Simulation summary

formula; symmetry; system; theory; remark; result
bare NiAl(110); -; ordered monolayer of the phosphonic acid C10H6F17O3P (R-PO(OH)2 → RPO3* + H2, R = 1H,1H,2H,2H-perfluorodecyl), 2.47 molecules per nm², 2 per cell; rev-vdW-DF2; "this kind of calculation missed its lab check; such tilts were far too large"; avg. tail tilt vs. surface normal 51.5 °
gaseous CF3OO; -; name: trifluoromethylperoxyl radical; G0W0@ωB97X-D3(BJ)//ωB97X-D3(BJ); not checked against measurements; "binding energy of occupied level 7 counted down from the HOMO, degenerate levels counted once 17.8 eV; binding energy of occupied level 8 counted down from the HOMO, degenerate levels counted once 18.3 eV; binding energy of occupied level 9 counted down from the HOMO, degenerate levels counted once 18.6 eV; binding energy of occupied level 10 counted down from the HOMO, degenerate levels counted once 21.4 eV; binding energy of occupied level 11 counted down from the HOMO, degenerate levels counted once 21.9 eV; binding energy of occupied level 12 counted down from the HOMO, degenerate levels counted once 24.3 eV"
gaseous MnCp(CO)2(NH3); -; name: amminedicarbonyl(cyclopentadienyl)manganese; G0W0@ωB97X-D3(BJ)//ωB97X-D3(BJ); not checked against measurements; "binding energy of occupied level 7 counted down from the HOMO, degenerate levels counted once 13.0 eV; binding energy of occupied level 8 counted down from the HOMO, degenerate levels counted once 13.2 eV; binding energy of occupied level 9 counted down from the HOMO, degenerate levels counted once 13.8 eV; binding energy of occupied level 10 counted down from the HOMO, degenerate levels counted once 13.8 eV; binding energy of occupied level 11 counted down from the HOMO, degenerate levels counted once 14.4 eV; binding energy of occupied level 12 counted down from the HOMO, degenerate levels counted once 14.6 eV"
(100)-oriented Si0.5Ge0.5 (2×1 reconstruction, starting termination of one H per dimer atom, subsequent HCl uptake of 2.4 nm⁻²); -; recoil ejection of Cl from the surface, primary knock-on atom Cl in the topmost position, 1 Cl–Si bond to the slab, directed along the normal toward vacuum, 1.22 nm² cell, 0 K; HSE06 on r2SCAN geometries; not checked against measurements; unrelaxed removal energy of neutral Cl (all atoms fixed) 4.43 eV
Cu impurity at the bcc W Σ9 (114)[1-10] symmetric tilt GB; -; sitting substitutionally on W positions, solute excess counted as 2.35 solute atoms per nm²; PBEsol + spin-orbit coupling + Landauer transport; "the same calculation in r2SCAN missed its lab check on pure metals' clean boundaries; the functionals differ widely on the added resistance; may not be converged"; "solute contribution to the specific grain boundary resistance -0.14 fΩ m²; specific resistance 1.46 fΩ m²; mean probability of electron backscattering at the interface 54.1 %; areal Landauer conductance 0.3703 ×10¹⁵ S/m²"
α-GaN; -; complex of the gallium vacancy and substitutional manganese on the gallium site, charge 0, spin 5/2, about Cs symmetry, nucleus: Ga with 4 N at 1.92 to 1.95 Å, 5.54 Å from the atom with the most spin, mean of 2 alike; DD-PBE0 on HSE06 geometries; "may be spin-contaminated; the isotropic part lacks core polarization"; "⁶⁹Ga isotropic hyperfine coupling -19.4 MHz; ⁶⁹Ga anisotropic hyperfine parameter b (A∥ = a + 2b) -0.20 MHz"
a shorted capacitor of tetragonal (P42/nmc) Hf0.5Zr0.5O2 (100) between Ta-ended TaN(111) electrodes; -; 8 cation planes thick, ordered alloy, clamped to the polar phase's lattice, pseudocubic indices, fourfold axis in the plane along the polar phase's long axis, rock-salt TaN strained to fit the film, abrupt single-domain model; PBEsol on r2SCAN+rVV10 geometries; "not checked against measurements; some inner layers became distorted; an electrode reconstructed; rough, as the potential in the film isn't linear"; magnitude of the film's internal electric field along the surface normal 0.4 MV/cm
ceria (CeO2); Fm-3m; vacancy of O, net spin 1 μB at charge +1 and 2 μB at charge 0; HISS; such values missed their lab check; photoluminescence linewidth at 0 K for recombination of a valence-band hole with the defect in charge state 0 0.56 eV